Compound	System	Functional	Remark	Shortest H_ads–Ni_surf bond distance [Å]
SiH(NMe2)3 adsorbed on bare Ni(111)	intact molecule, surface coverage 1.20 nm^-2	rev-vdW-DF2	at best metastable, as a reacted form is lower in r2SCAN+rVV10	1.63